Simulation summary

Q: What does GGA-PBEsol give for PbSc₂HfO₆ [R3, #146]?
A: The G_VRH is 62.66 GPa, the Hill-averaged Young's modulus is 165.2 GPa, the c11 is 270.6 GPa, the c12 is 138.6 GPa and the c13 is 94.20 GPa.